Calculated properties

We ran DFT (r2SCAN) on Mg solute at the Σ7(21-30)[0001] STGB in hcp Ru (substituting for Ru 0.8 Å from the boundary plane, one solute atom per 0.61 nm²) (remark: this method missed its lab check) and found that its solute binding energy relative to a substitutional site in bulk Ru, negative if bound is -0.50 eV.